gaseous Ir(dmae)2, name: bis(2-dimethylaminoethoxo)iridium by PBE0-D3(BJ)//ωB97X-D3(BJ) (remark: not checked against measurements; more diffuse functions might bind the anion more; the ion is at best metastable) -> adiabatic electron affinity (AEA) -0.16 eV, E(neutral) − E(anion) at the anion's equilibrium geometry 0.12 eV
bare Rh(111) surface, H2 adsorbed, simulation cell cross-section 0.99 nm² by rev-vdW-DF2//r²SCAN+rVV10 (remark: this method missed its lab check on desorption; its electronic state is in doubt; r2SCAN+rVV10's magnetism here may be an artefact; the adsorbed molecule has a nearly broken bond) -> molecular ΔE_ads (negative for binding) -0.45 eV
4H-CSi (P6_3mc), Zn replacing C, 4H, C(h) site, neutral charge state, 2 unpaired electrons, defect concentration 1×10²⁰ cm⁻³ by PBEsol (partly with r²SCAN force constants) + T-matrix and Boltzmann transport (remark: the same calculation in r2SCAN missed its lab check; leaves out scattering by the defect's spin or reorientation; from a small supercell, whose images affect the defect strongly; sensitive to a small gap between the defect's levels) -> mean inverse phonon lifetime at 2 THz from the defect mass difference alone 0.34 ns⁻¹, mean inverse phonon lifetime at 3 THz from the defect mass difference alone 2.1 ns⁻¹, mean inverse phonon lifetime at 4 THz from the defect mass difference alone 9.7 ns⁻¹, mean inverse phonon lifetime at 6 THz from the defect mass difference alone 150 ns⁻¹, mean inverse phonon lifetime at 8 THz from the defect mass difference alone 92 ns⁻¹, mean inverse phonon lifetime at 12 THz from the defect mass difference alone 59 ns⁻¹
In-Ga-Zn oxide (amorphous, 2:1:3 metal atomic ratio), O atom (bonded to 3 In and 1 Zn at 2.07 to 2.37 Å), undefected host, quenched structure no. 2 by r²SCAN with semicore states (remark: such values missed their lab check; a learned potential made the glass) -> nuclear quadrupole coupling constant C_Q of ¹⁷O 2.79 MHz
GaInO4Zn (P2/m), complex of Mg replacing Zn and Sn replacing In, Ga and Zn ordered in rows, charge +1, on the In site with 6 O at 2.17 to 2.23 Å, atom: Sn with 6 O at 2.08 to 2.13 Å, part of the defect by r²SCAN ΔSCF (remark: such values missed their lab check, which had only other elements) -> Sn 3d core-level shift with respect to Sn_Ga in the +1 charge state -0.28 eV, initial-state Sn 3d binding-energy shift with respect to the Sn_Ga defect with charge +1 -0.26 eV, final-state component of the Sn 3d CLS (vs. Sn_Ga with q = +1) -0.02 eV
bare Mo(110) surface, reaction butanal → C4H7O* + H* (by C-H scission), simulation cell cross-section 1.12 nm² by r²SCAN+rVV10 -> dTS(C–H) of the bond cleaved in the reaction 1.58 Å, minimum possible magnitude of the transition state's imaginary frequency 970 cm^-1, zero-point energy correction to the transition-state energy relative to the separated reactants -0.17 eV
a-HfO2 (6.7 OH/nm²), reaction O-H* + Hf(NMe2)4 → O-Hf(NMe2)3* + HNMe2 (Hf(NMe2)4 = tetrakis(dimethylamido)hafnium) at a full inhibitor layer of butylamine (bound by BuNH2 + OH* → C4H10N* + H2O; 4.2 per nm²), 1.19 nm² periodic slab, gas held at 10 Pa by transition-state theory on r²SCAN+rVV10 (remark: not checked against measurements; a surface atom is drawn up, over an unknown barrier; an unconfirmed saddle; one patch of a glass that a learned potential made; with estimated vibrations) -> Arrhenius activation energy at 250 °C, relative to the adsorbed state 2.38 eV, log10 of the forward prefactor in s⁻¹ at 250 °C, with the adsorbed state as the initial state 9.9, log10 of the first-order rate constant for reaction of the adsorbed species, in s⁻¹, at 250 °C -13.0, log kb (base 10, backward reaction, s⁻¹) at 250 °C 10.4, log10 of the reaction probability per surface collision at 250 °C -26.1
4H-SiC(11-20) with an overlayer of SiO2, Si atom (bonded to 1 F at 1.59 Å and 3 C at 1.81 to 1.89 Å; bonded to the added F; 0.8 Å into the 4H-SiC from the interface) at a Si dangling bond (backed by three C) with added F (charge 0; 0.2 Å into the 4H-SiC from the interface) in a stack by r²SCAN ΔSCF on HSE06 geometries (remark: atoms' shifts narrowly missed their lab check; one small model of the interface; the frozen core made Si's shifts 12% too large in test molecules) -> shift in the silicon 2p core-electron binding energy from its mean inside the pristine 4H-SiC 0.54 eV